## fluorite CaF2, point defect Sb_Ca
G0W0 from r2SCAN + r2SCAN relaxation energies results
remark: the host's gap may be too narrow; not converged with the cell's size; not checked against measurements
(+/−) CTL above the VBM: 8.22 eV
(−/2−) CTL above the VBM: 8.81 eV

## the reaction Ru(C2H5)Cp(CO)2* → Ru(CH3CH)Cp(CO)2* + H* on Ru(0001) precovered with 1.3 (Cp) per nm², 1.59 nm² cell
harmonic transition-state theory on rev-vdW-DF2 results
remark: this method missed its lab check on clean surfaces' barriers; may be too fast, as any rise to the separated fragments isn't counted
200 °C forward rate constant, log10(k/s⁻¹): 11.1
300 °C forward rate constant, log10(k/s⁻¹): 11.4
400 °C forward rate constant, log10(k/s⁻¹): 11.6
log10 of the reactive uptake coefficient at 300 °C, excluding site blocking by the layer: 0.0

## CoSi2 (Fm-3m), Mg migration by the vacancy mechanism, on Si's site, paired with a vacancy of Si
optB86b-vdW on r2SCAN geometries results
remark: not checked against measurements; an upper bound; activation energies built on it missed their lab check
barrier to long-range 3D migration: 1.65 eV
highest saddle-point energy for solute jumps, relative to the most stable solute–vacancy pair: 0.41 eV

## first intermediate in the aqueous cleavage of the Ti-N bond of Ti(NH2)3-NHTi(NH2)3 (a cluster model of a nitrogen-rich nitride of Ti) by HF with H3O⁺, 3 further explicit waters, etchant at 1 mol/L, its parts already together, a path on which the metal first binds the new group; at this point: with the bond whole and a new group other than water on the metal
ωB97M-V/SMD//B3LYP-D4 results
Ti-N WBO (bond to leaving group): 0.51
net atomic charge of the titanium centre from intrinsic atomic orbitals: 1.41 e
IAO atomic charge on the departing N atom: -0.92 e

## NH3 adsorbate on a bare β-Si3N4(0001) slab, molecular adsorption, coverage 0.67 nm⁻²
r2SCAN+rVV10 results
remark: not checked against measurements; the surface is metastable, as it has a lower form
energy of adsorption, negative when adsorption is favorable: -2.92 eV

## gas-phase reaction BF3(OMe2) → BF3 + Me2O
ωB97M(2)//PBE0-D3(BJ) results
remark: this method missed its lab check
enthalpy of bond dissociation at 298 K: 59.7 kJ/mol

## diamond cubic Si (Fd-3m), Au_Si–F_i pair, charge +1, spin 1/2, about Cs symmetry, nucleus: Si with 3 Si at 2.34 Å and 1 Au at 2.46 Å, with the most spin
HSE06 results
remark: the isotropic part lacks core polarization
isotropic hyperfine interaction with the ²⁹Si nucleus: -91.1 MHz
A_dip(²⁹Si) (A∥ = A_iso + 2A_dip): -37.7 MHz

## AlCl3 on clean monoclinic HfO2(001), molecular adsorption, coverage 0.95 nm⁻²
RPBE-D3//r2SCAN+rVV10 results
remark: not checked against measurements; counts from the monomer, though the vapour can be largely dimers; the surface is metastable, as it has a lower form; at best metastable, as a reacted form is lower in r2SCAN+rVV10
energy of adsorption, negative when adsorption is favorable: -2.55 eV

## indium gallium zinc oxide InGaZnO4 (P2/m), point defect V_Zn, ordered cation arrangement, net magnetization 0 μB (q = 0), 1 μB (q = -1), local-minimum rather than ground-state structure for q = 0
HSE06 results
remark: one charge is never the lowest (negative U); may be a broken-symmetry spin state
mass-weighted structural difference ΔQ = (Σ m_i ΔR_i²)^½ between charge states 0 and -1: 3.02 amu^½ Å
maximum displacement of any atom between the q = 0 and q = -1 geometries: 0.20 Å

## iridium adatom on copper (100)
PBEsol results
remark: the same calculation in r2SCAN+rVV10 missed its lab check on barriers
E_d (hopping, easiest direction): 1.195 eV
adatom–surface atom exchange barrier, E_ex: 0.677 eV

## gaseous PtH(CH3O)Cl2(CO)
ωB97X-D3(BJ) results
dipole moment μ: 2.37 D

## interstitial O atom in the vicinity of the a-Al2O3/a-InGaZn4O7 interface, 7.0 Å into the amorphous InGaZn4O7 from interface 2, bonded to 1 In + 3 Zn at charge +2, bonded to 1 Ga + 2 In + 1 Zn at charge -2
TASK results
remark: one site in one model; a metastable level in HSE06; the glass itself may hold the carrier; the defect moves or rebonds away from this site; the same calculation in HSE06 missed its lab check
(0/-1) charge transition level above the VBM of amorphous InGaZn4O7: 0.56 eV

## r-TiO2 (rutile phase), (101) film at +1% biaxial strain, space group P1, the ideal rutile cell's axes
r2SCAN+rVV10 results
remark: this method missed its lab check; its symmetry isn't settled; r2SCAN+rVV10 missed a lab check of how strain shifts anatase's soft mode; undoped rutile TiO2 comes out much too soft
soft-mode frequency along the a axis: 87 1/cm
frequency of the soft mode polarized along b: 79 1/cm
soft-mode frequency along the c axis: 87 1/cm
relative weight of the soft mode in the phonon part of the permittivity (E ∥ a): 0.43
soft-mode share of the b-axis lattice permittivity: 0.11
soft-mode dielectric strength normalised to the sum over all polar phonons (E ∥ c): 0.62

## Si27C18O45H54 supercell representing low-k OSG (SiCOH) with 2 terminal methyls per 3 Si, reaction Si-CH3 + H2 → Si-H + CH4 of one molecule with one Si-CH3 bond, attack at the Si of one SiO3C1 unit, 1.83 Å bond taken as typical, leaving C attached to 3 H and 1 Si at 109°, 111° and 112° to this bond
transition-state theory on r2SCAN+rVV10 results
remark: not checked against measurements; the glass is a bond-switching model; other bonds change too; no tunnelling or back reaction
base-10 logarithm of the ZPE-inclusive rate prefactor in s⁻¹ at 900 °C: 9.9

## elementary step AlH3F* + TaF4* → TaHF4* + AlH2F* on Al-terminated Al3Ta(110)
harmonic transition-state theory on r2SCAN+rVV10//rev-vdW-DF2 results
remark: the same calculation in rev-vdW-DF2 missed its lab check on barriers; the saddle is mainly another motion than the bond's breaking
base-10 logarithm of the per-site forward rate constant in s⁻¹ at 200 °C and unit coverages: 9.7
base-10 logarithm of the per-site forward rate constant in s⁻¹ at 300 °C and unit coverages: 10.4
base-10 logarithm of the per-site forward rate constant in s⁻¹ at 400 °C and unit coverages: 10.8
base-10 logarithm of the per-site reverse rate constant in s⁻¹ at 300 °C and unit coverages: 8.5

## elementary step SiCl3OCH(CH2N(CH3)2)(CH3)* → SiCl2OCH(CH2N(CH3)2)(CH3)* + Cl* on the nickel-terminated (100) surface of δ-Ni2Si (lattice parameters b < a < c)
RPBE//rev-vdW-DF2 results
remark: not checked against measurements
reaction energy E_rxn, non-interacting separate adsorbates: -1.08 eV